Computed values

compound, symmetry, case, theory, remark, result
silicon dangling bond backed by two Si and one Ge near the interface of SiO2 on Si0.75Ge0.25(110) biaxially strained to Si, -, "z = 0.9 Å into Si0.75Ge0.25, with z = 0 at interface 2", HSE06, one site in one model, "net spin moment of the cell at charge 0 1 μ_B; nearest-neighbour distance of the Si atom (Si–Si), q = 0 2.324 Å; IAO charge on the silicon atom (q = 0) -0.10 e; largest atomic Hirshfeld spin population, on Si, charge state 0 0.54 μ_B"
gas-phase ion-pair formation e⁻ + ZnCl(OPh) → Zn(OPh)⁺ + Cl⁻ + e⁻, -, -, ωB97M-V//ωB97X-D3(BJ), not checked against measurements; a ground state's spin is unsure, thermodynamic threshold energy at 0 K 8.39 eV
amorphous InGaZnO4, -, "O atom (bonded to 1 In, 1 Ga and 1 Zn; 3.70 Å from the defect) at interstitial H (charge -1; as a hydroxyl; nearest metals Ga at 2.3 Å, Ga at 2.4 Å, Zn at 2.4 Å, In at 2.6 Å and Zn at 2.7 Å)", r2SCAN, "such values missed their lab check; a learned potential made the glass; it may ionize in a larger cell; metals trap two of the electrons, and in HSE06 such forms are almost never as stable as charge +1; includes a lasting rearrangement of the glass", C_Q (e²qQ/h) of ¹⁷O 4.29 MHz; quadrupolar asymmetry parameter ηQ 0.35
gaseous PHBr, -, name: bromohydridophosphorus, ωB97M-V//ωB97X-D3(BJ), -, proportion of P 3p character in the vertically ionised molecular orbital 78 %; proportion of Br 4p character in the vertically ionised molecular orbital 20 %; rms radius of the orbital vacated by ionization without geometry relaxation 1.6 Å
polar orthorhombic (Pca21) ZrO2 with Y on 12.5% of the cation sites and Mo on 6.25% of the cation sites, -, "stress-free, one quasi-random Zr26Y4Mo2O64 cell, uniform polarization reversal through the tetragonal structure", r2SCAN+rVV10, -, mean anion displacement relative to the cations 0.498 Å; Z* of an anion averaged over its travel -1.95 e
F + Fe system (two neutral atoms in free space), -, in the lowest electronic state located, scalar-relativistic r2SCAN, -, energy separation of the two lowest-lying electronic configurations found at an internuclear distance of 1.3 Å 0.93 eV; energy separation of the two lowest-lying electronic configurations found at an internuclear distance of 1.4 Å 0.44 eV; energy separation of the two lowest-lying electronic configurations found at an internuclear distance of 1.5 Å 0.10 eV
CH3CHCH/Ru(10-15), -, -, rev-vdW-DF2, this method missed its lab check, formation energy referenced to gas-phase CH4 and H2 1.65 eV
Na + Ni system (two neutral atoms in free space), -, "lowest electronic state found, classical scattering, repulsive part of the potential, vs. center-of-mass energy", scalar-relativistic LDA, not checked against measurements, momentum transfer cross-section σmt at a collision energy of 100 eV 2.63 Å²; momentum transfer cross-section σmt at a collision energy of 300 eV 1.53 Å²; momentum transfer cross-section σmt at a collision energy of 1000 eV 0.726 Å²; momentum transfer cross-section σmt at a collision energy of 3000 eV 0.336 Å²
bixbyite In2O3, Ia-3, "Ti on In's site next to interstitial O, charge 0, spin 1/2, on the In site with 6 O at a mean 2.19 Å, about C1 symmetry, nucleus: O with 1 Ti at 2.10 Å, 3 In at 2.12 to 2.23 Å and 1 O at 2.40 Å, 2.4 Å from the atom with the most spin", PBEsol on HSE06 geometries, this charge is never the stable one, Fermi contact hyperfine coupling a_iso of ¹⁷O -11.3 MHz; A_dip(¹⁷O) (A∥ = A_iso + 2A_dip) -7.31 MHz; Voronoi atomic spin population ρ 0.044 electrons
bare Ir(111), -, "etch step CCl4(g) → CCl (on 1 Ir) + Cl (on 1 Ir) + 2 Cl (each on 3 Ir) (CCl4 breaking its C-Cl bond), 1.02 nm² cell", transition-state theory on r2SCAN+rVV10, not checked against measurements; a structure isn't fully relaxed, "lg(k/s⁻¹) at 25 °C, reactant already adsorbed 10.5; lg(k/s⁻¹) at 250 °C, reactant already adsorbed 11.6; lg(k/s⁻¹) at 600 °C, reactant already adsorbed 12.2"
"wurtzite ZnO (10-10) slab model (space group P63mc, 6 cation layers, no substrate)", -, "2×1 supercell, 1 NH3 adsorbed on each surface per 34 Å² cell", r2SCAN+rVV10, not checked against measurements; sensitive to the arrangement of H, average cation–NH3 bond length for NH3 coordinated to 1 cation on the lower-vacuum-level face 2.06 Å; average Bader charge q(NH3) at sites with 1 nearest-neighbour cation on the face of lower vacuum level 0.09 e; mean cation–O bond length for 3-coordinate O on the lower-vacuum-level side 1.92 Å; mean net Bader charge of O with 3 nearest-neighbor cations at the face with the lower E_vac -1.25 e; mean cation–O bond length for 4-coordinate O on the lower-vacuum-level side 1.97 Å; mean net Bader charge of O with 4 nearest-neighbor cations at the face with the lower E_vac -1.26 e
Al single atom + V_Se(top) in free-standing InSe monolayer, -, -, HSE06+rVV10 on r2SCAN+rVV10 geometries, the same calculation in r2SCAN+rVV10 missed its lab check; a lower state that displaces an atom of the sheet isn't counted, "adsorption energy at the most stable site, relative to the isolated atom (positive = bound) 2.72 eV; ΔE at the most stable site, relative to an adatom on the defect-free sheet -1.59 eV"
reaction CHClBrI(g) → CHClBr(g) + I(g), -, -, ωB97M-V//ωB97X-D3(BJ), not checked against measurements, bond dissociation energy (BDE) at 0 K 1.83 eV
the reaction BC* → B* + C* on Si-terminated tetragonal MoSi2(112), -, -, harmonic transition-state theory on r2SCAN+rVV10//rev-vdW-DF2, the same calculation in rev-vdW-DF2 missed its lab check on barriers; the saddle has no imaginary mode on a rigid slab; the surface itself rearranges, log10 kf(200 °C) in s⁻¹ -9.4; log10 kf(300 °C) in s⁻¹ -5.4; log10 kf(400 °C) in s⁻¹ -2.7
N + Co system (two neutral atoms in free space), -, "spin treatment: unrestricted, state: lowest found", scalar-relativistic ωB97M-V, unlike r2SCAN's, net number of unpaired electrons at 1.2 Å 0.00; net number of unpaired electrons at 1.3 Å 0.00
N on O's site in amorphous Ga-Zn oxide (Ga:Zn = 1:2), -, "at an O site originally bonded to Zn at 1.96 Å, Zn at 1.97 Å, Zn at 1.99 Å, Zn at 2.00 Å", HISS, "a learned potential made the glass; not checked against measurements, and a related check on crystals missed; one site in one model", "O-vacancy filling reaction energy vs. ½N2 (q_empty = 0, q_filled = -1, EF at CBM, favorable below zero) -0.50 eV; O-vacancy filling reaction energy vs. ½N2 (q_empty = +2, q_filled = -1, EF at CBM, favorable below zero) -1.82 eV"